{"formula": "monoclinic HfO2", "sg": "P21/c, no. 14", "case": "complex of a Sn dopant on a Hf site and an Al dopant on a Hf site", "xc": "HSE06", "remark": "the host may rearrange around Al_Hf–Sn_Hf(+1)", "magnetic moment (q = +1) [μ_B]": 2}